When ZrC (110) (Fm-3m) (Zr atom 1.54 Å beneath the outermost atom of a slab with a stepped cut, thickness 16.7 Å, in-plane cell 4.71 Å × 6.66 Å) is calculated with r²SCAN, the Bader charge is 1.92 e and the shortest Zr-C distance is 2.2 Å.